Calculations on CsLuCl4 [P42/nmc] with PET-OMat-S+D3(BJ) (machine-learned potential) yield a volume of 39 Å³ per atom.
With MACE-MPA-0+D3(BJ) (machine-learned potential), we obtain for ordered PtS₁.₂₅Se₀.₇₅ [Cm, No. 8] (4 GPa) a volume of 19 Å³ per atom.